amorphous SiO$_{2}$ surface with OH at an areal density of 4.1 nm⁻², C atom (bonded to 3 H and C; one of 2 alike) of intact adsorbed AlMe2(OiPr), coverage = 0.69/nm2 by r²SCAN ΔSCF on r²SCAN+rVV10 geometries (remark: its lab check passed, but had no case like this; one small patch, and a learned potential made the glass; the surface is metastable, as it has a lower form; at best metastable, as a reacted form is lower) → C 1s core ionization energy (relative to the vacuum level of the surface with no adsorbate, calibrated using one experimental peak) 290.56 eV